AgAlO₄Zn₂ (space group I4̄2m, No. 121)
functional: HSE06
net magnetic moment μ: 0.00 μB per atom

Cd₃Si₅Sr₄ (space group P6̄m2, No. 187)
functional: r2SCAN
net magnetic moment μ: 0.00 μB per atom

Cu₉SrZn₂ (space group I4₁/amd, No. 141)
functional: PBEsol
net magnetic moment μ: 0.00 μB per atom

B₃Mn₈Si₂ (space group Pmmn, No. 59)
functional: r2SCAN
remark: the magnetic order is undecided
net magnetic moment μ: 0.00 μB per atom

Gd₂GeO₅ (space group P2₁/c, No. 14)
functional: r2SCAN
remark: the magnetic order is undecided
net magnetic moment μ: 0.00 μB per atom

Au₆CaSi₂ (space group R3̄m, No. 166)
functional: r2SCAN
net magnetic moment μ: 0.00 μB per atom

As₂GeS₆ (space group R3, No. 146)
functional: r²SCAN+rVV10
net magnetic moment μ: 0.00 μB per atom

GeO₆Te₂ (space group P2₁/c, No. 14)
functional: r2SCAN
net magnetic moment μ: 0.00 μB per atom

TaNb2Au (space group Cmmm)
functional: r2SCAN
net magnetic moment μ: 0.00 μB per atom

ErMgPd (space group P6̄2m, No. 189)
functional: r2SCAN
remark: 4f moments left out
net magnetic moment μ: 0.00 μB per atom

Br₄Na₂Zn (space group Pnma, No. 62)
functional: HSE06
net magnetic moment μ: 0.00 μB per atom

KNdTe2 (space group R-3m)
functional: r²SCAN+rVV10
remark: 4f moments left out
net magnetic moment μ: 0.00 μB per atom

Y2ScTe4 (space group C2/m)
functional: r2SCAN
net magnetic moment μ: 0.00 μB per atom

InMgTl (space group P6̄2m, No. 189)
functional: r2SCAN
net magnetic moment μ: 0.00 μB per atom

LaHfSbO6 (space group P312)
functional: r2SCAN
net magnetic moment μ: 0.00 μB per atom

cubic CdO₂ (space group Pa3̄, No. 205)
functional: HSEsol
net magnetic moment μ: 0.00 μB per atom